Simulation summary

| Compound | Space group | Case | Method | Remark | Net magnetic moment [μB per atom] |
|---|---|---|---|---|---|
| Co2AgCu3 | P4/mmm | - | DFT (r2SCAN) | - | 0.62 |
| Fe2InSi | P4/mmm | spins alternating (100) planes | vdW-DF-cx | - | 0.00 |
| tetragonal strontium nickel tungstate | - | +2% uniaxial strain along [001], other dimensions held | vdW-DF-cx | - | 0.20 |
| Na3RhO4 | I4/mmm | - | AM05 | - | 0.25 |
| MoRuCoAl | Pmmm | on the lattice of TaRuCoAl | HSEsol | - | 0.49 |
| MnFe8Co3Pt4 | P4mm | - | DFT (PBEsol) | - | 1.76 |
| L12 TiCo3 | - | +0.75% uniaxial strain along [111] | DFT (PBEsol) | doubtful | 0.63 |
| Zr2MnFeIr2Al2 | P-4m2 | - | r2SCAN+rVV10 | - | 0.61 |